DFT results

* grain-boundary diffusion of Ti in the Σ9 (114)[1-10] symmetric tilt boundary of bcc Mo: PBEsol (remark: the same calculation in r2SCAN missed its lab check) ΔE_seg (reference: most stable solute site in bulk Mo, negative = segregation favored) -0.20 eV